DFT results

crystal, case, method, remark, thermochemical threshold at 0 K [eV]
gas-phase ion-pair formation e⁻ + FeCpMe(CO)2 → FeCp(CO)2⁺ + CH3⁻ + e⁻, -, ωB97M-V//ωB97X-D3(BJ), not checked against measurements, 8.58
gas-phase dissociative ionization e⁻ + SiCl3(hfac) → SiCl2(hfac)⁺ + Cl + 2 e⁻, hfac: hexafluoroacetylacetonato, B2GP-PLYP-D3(BJ)//ωB97X-D3(BJ), not checked against measurements, 10.07